DFT results

Ag4HfF10 (I4/m) / DFT (r2SCAN) / plasma frequency ωp: 0.49 eV / root-mean-square Fermi velocity: 0.56 ×10⁵ m/s / product of electrical resistivity ρ and carrier mean free path λ: 127 ×10⁻¹⁶ Ω m² / lowest Drude plasma frequency: 0.30 eV / largest intraband plasma frequency: 0.74 eV / resistivity scaling figure of merit ρλ for the best axis: 61.3 ×10⁻¹⁶ Ω m²